Computed values

1. cadmium metastannate (CdSnO₃) (space group No. 12), biaxial ε_∥ = -0.8%, (100) plane: PBEsol lattice parameter along the a axis 12.06 Å, unit cell dimension b 3.231 Å, lattice parameter c 7.280 Å, density 6.824 g/cm³, ⟨d_NN⟩ 2.057 Å, shortest O nearest-neighbour distance 1.992 Å [measured: unstrained CdSnO3 (perovskite type, Pnma): density 7.615 g/cm³ (X-ray cell volume)]